Computed values

Compound, Symmetry, System, Method, Result
Cu₂Ti₃TeP₆O₂₄, "R3, #146", "biaxially strained by +3% in the (0001) plane, cell otherwise fixed", PET-MAD-S 1.6+D3(BJ) (machine-learned potential), strain energy 17.75 meV/atom; direction-averaged in-plane stress σ_ip (positive for tension) 7.293 GPa
NiSn, "Pm-3m, #221", in the NiAl lattice, GGA-PBEsol, bulk elastic modulus 440 GPa